Ba2ZnMoO6 (Fm-3m), holes / HSE06 + SOC / thermoelectric power (TEP) at room temperature with doping of 1e+18 per cubic centimetre: 789 uV/K / thermoelectric power (TEP) at room temperature with doping of 1e+19 per cubic centimetre: 591 uV/K / thermoelectric power (TEP) at room temperature with doping of 1e+20 per cubic centimetre: 393 uV/K / thermoelectric power (TEP) at room temperature with doping of 1e+21 per cubic centimetre: 199 uV/K
cubic rubidium hexabromotellurate, hole carriers / r2SCAN + SOC / thermoelectric power (TEP) at room temperature with doping of 1e+18 per cubic centimetre: 696 uV/K / thermoelectric power (TEP) at room temperature with doping of 1e+19 per cubic centimetre: 498 uV/K / thermoelectric power (TEP) at room temperature with doping of 1e+20 per cubic centimetre: 298 uV/K / thermoelectric power (TEP) at room temperature with doping of 1e+21 per cubic centimetre: 95 uV/K
GeSe (R-3m), holes / r2SCAN + SOC (remark: The undoped crystal's own electrons and holes change the coefficient by 10 μV/K or more up to 10¹⁹ per cm³ at 300 K, up to 10²⁰ at 600 K and up to 10²⁰ at 900 K, and the second set's often at heavier doping and lower temperature too. Those values, of which some even have their sign reversed, hang on the gap, and on giving electrons and holes the same relaxation time. r2SCAN usually makes a gap too narrow. HSE06 gives these bands a gap of 0.19 eV) / thermoelectric power (TEP) at room temperature with doping of 1e+18 per cubic centimetre: -93 uV/K / thermoelectric power (TEP) at room temperature with doping of 1e+19 per cubic centimetre: 16 uV/K / thermoelectric power (TEP) at room temperature with doping of 1e+20 per cubic centimetre: 81 uV/K
CaLaAl3O7 (P21), holes / r2SCAN + SOC (remark: The holes are so heavy that they may hop rather than move in bands, which the calculation assumes) / thermoelectric power (TEP) at room temperature with doping of 1e+18 per cubic centimetre: 716 uV/K / thermoelectric power (TEP) at room temperature with doping of 1e+19 per cubic centimetre: 518 uV/K / thermoelectric power (TEP) at room temperature with doping of 1e+20 per cubic centimetre: 321 uV/K / thermoelectric power (TEP) at room temperature with doping of 1e+21 per cubic centimetre: 138 uV/K
Al4C2SeS (I-4, tetragonal), hole carriers / r2SCAN + SOC / thermoelectric power (TEP) at room temperature with doping of 1e+18 per cubic centimetre: 592 uV/K / thermoelectric power (TEP) at room temperature with doping of 1e+19 per cubic centimetre: 397 uV/K / thermoelectric power (TEP) at room temperature with doping of 1e+20 per cubic centimetre: 220 uV/K / thermoelectric power (TEP) at room temperature with doping of 1e+21 per cubic centimetre: 95 uV/K
LiRh2Si2 (P4/mbm, tetragonal), hole carriers / HSE06 + SOC / thermoelectric power (TEP) at room temperature with doping of 1e+18 per cubic centimetre: 1 uV/K / thermoelectric power (TEP) at room temperature with doping of 1e+19 per cubic centimetre: 1 uV/K / thermoelectric power (TEP) at room temperature with doping of 1e+20 per cubic centimetre: 1 uV/K / thermoelectric power (TEP) at room temperature with doping of 1e+21 per cubic centimetre: 2 uV/K
AgCN4H4 (P-1), electrons / r2SCAN + SOC / thermoelectric power (TEP) at room temperature with doping of 1e+18 per cubic centimetre: -586 uV/K / thermoelectric power (TEP) at room temperature with doping of 1e+19 per cubic centimetre: -389 uV/K / thermoelectric power (TEP) at room temperature with doping of 1e+20 per cubic centimetre: -204 uV/K / thermoelectric power (TEP) at room temperature with doping of 1e+21 per cubic centimetre: -88 uV/K
AgMg2InS4 (I-42m, tetragonal), hole carriers / r2SCAN + SOC / thermoelectric power (TEP) at room temperature with doping of 1e+18 per cubic centimetre: 685 uV/K / thermoelectric power (TEP) at room temperature with doping of 1e+19 per cubic centimetre: 488 uV/K / thermoelectric power (TEP) at room temperature with doping of 1e+20 per cubic centimetre: 297 uV/K / thermoelectric power (TEP) at room temperature with doping of 1e+21 per cubic centimetre: 140 uV/K
germanium (P43212, tetragonal), hole carriers / HSE06 + SOC / thermoelectric power (TEP) at room temperature with doping of 1e+18 per cubic centimetre: 540 uV/K / thermoelectric power (TEP) at room temperature with doping of 1e+19 per cubic centimetre: 342 uV/K / thermoelectric power (TEP) at room temperature with doping of 1e+20 per cubic centimetre: 156 uV/K / thermoelectric power (TEP) at room temperature with doping of 1e+21 per cubic centimetre: 48 uV/K
aluminum monoxycarbide (R-3m, rhombohedral), hole carriers / r2SCAN + SOC (remark: The undoped crystal's own electrons and holes change the coefficient by 10 μV/K or more up to 10¹⁸ per cm³ at 900 K, and the second set's often at heavier doping and lower temperature too. Those values hang on the gap, and on giving electrons and holes the same relaxation time. r2SCAN usually makes a gap too narrow. HSE06 gives these bands a gap of 1.76 eV) / thermoelectric power (TEP) at room temperature with doping of 1e+18 per cubic centimetre: 615 uV/K / thermoelectric power (TEP) at room temperature with doping of 1e+19 per cubic centimetre: 417 uV/K / thermoelectric power (TEP) at room temperature with doping of 1e+20 per cubic centimetre: 218 uV/K / thermoelectric power (TEP) at room temperature with doping of 1e+21 per cubic centimetre: 44 uV/K
Ca3SnF2 (Cmcm, orthorhombic), n-type carriers / r2SCAN + SOC (remark: The undoped crystal's own electrons and holes change the coefficient by 10 μV/K or more up to 10¹⁸ per cm³ at 900 K, and the second set's often at heavier doping and lower temperature too. Those values hang on the gap, and on giving electrons and holes the same relaxation time. r2SCAN usually makes a gap too narrow. HSE06 gives these bands a gap of 1.39 eV) / thermoelectric power (TEP) at room temperature with doping of 1e+18 per cubic centimetre: -563 uV/K / thermoelectric power (TEP) at room temperature with doping of 1e+19 per cubic centimetre: -367 uV/K / thermoelectric power (TEP) at room temperature with doping of 1e+20 per cubic centimetre: -182 uV/K / thermoelectric power (TEP) at room temperature with doping of 1e+21 per cubic centimetre: -73 uV/K
PbVO3Cl (Pnma), electrons / HSE06 + SOC / thermoelectric power (TEP) at room temperature with doping of 1e+18 per cubic centimetre: -673 uV/K / thermoelectric power (TEP) at room temperature with doping of 1e+19 per cubic centimetre: -475 uV/K / thermoelectric power (TEP) at room temperature with doping of 1e+20 per cubic centimetre: -276 uV/K / thermoelectric power (TEP) at room temperature with doping of 1e+21 per cubic centimetre: -85 uV/K